Cu$_3$CoMo$_4$Nb$_4$Ti$_4$ (space group P$\bar{4}$3m) | PBEsol | ρ 8.269 g/cm^3 | average nearest-neighbour interatomic distance 2.676 angstrom | a-axis length 6.217 angstrom | average distance from Co to its 8 nearest neighbors 2.665 angstrom | average distance from Cu to its 8 nearest neighbors 2.701 angstrom
MgZr4N5 (space group I4/m) | r2SCAN | ρ 6.486 g/cm^3 | average nearest-neighbour interatomic distance 2.253 angstrom | a-axis length 7.197 angstrom | c lattice constant 4.539 angstrom | average distance from Zr to its 6 nearest neighbors 2.279 angstrom
Pb$_{16}$CaBa$_7$ (space group Pm) | r2SCAN | ρ 7.913 g/cm^3 | average nearest-neighbour interatomic distance 3.269 angstrom | a-axis length 9.881 angstrom | unit-cell parameter b 7.406 angstrom | c lattice constant 12.38 angstrom | lattice angle β of the conventional cell 90.44 deg
Pt$_3$Co$_8$ (space group C2/m) | r2SCAN | ρ 13.06 g/cm^3 | average nearest-neighbour interatomic distance 2.549 angstrom | a-axis length 8.158 angstrom | unit-cell parameter b 3.668 angstrom | c lattice constant 9.328 angstrom | lattice angle β of the conventional cell 105.6 deg
Cd2MnNbO6 (space group C2) | HSE06 (remark: not the ground state) | ρ 6.678 g/cm^3 | average nearest-neighbour interatomic distance 1.966 angstrom | a-axis length 9.601 angstrom | unit-cell parameter b 5.450 angstrom | c lattice constant 5.258 angstrom | lattice angle β of the conventional cell 122.1 deg
AgRbCsP (space group Ama2) | HSE06 | ρ 4.375 g/cm^3 | average nearest-neighbour interatomic distance 3.027 angstrom | a-axis length 6.327 angstrom | unit-cell parameter b 8.014 angstrom | c lattice constant 10.70 angstrom | average distance from Ag to its 2 nearest neighbors 2.454 angstrom
NbVMo2Pt8 (space group Fmmm) | r2SCAN | ρ 17.32 g/cm^3 | average nearest-neighbour interatomic distance 2.738 angstrom | a-axis length 5.516 angstrom | unit-cell parameter b 7.881 angstrom | c lattice constant 16.73 angstrom | average distance from Nb to its 12 nearest neighbors 2.778 angstrom
MnCrPt6 (space group P4/mmm) | PBEsol | ρ 18.36 g/cm^3 | average nearest-neighbour interatomic distance 2.725 angstrom | average distance from Mn to its 12 nearest neighbors 2.739 angstrom | average distance from Cr to its 12 nearest neighbors 2.728 angstrom